DFT results

compound; system; method; remark; result
polar orthorhombic (Pca21) ZrO2 with Mg on 3.12% of the cation sites and compensating vacancies on 1.56% of the O sites; (001) film at -3% biaxial strain, one quasi-random Zr31MgO63 cell; DFT-LDA; not checked against measurements; "a 5.047 Å; b 4.864 Å; c-axis length 5.154 Å"
wurtzite-type GaN with beryllium substituted on 12.5% and hafnium on 12.5% of the cation sites; stress-free, one quasi-random Ga36Be6Hf6N48 cell; DFT-LDA; not checked against measurements; "a 3.170 Å; c-axis length 5.062 Å"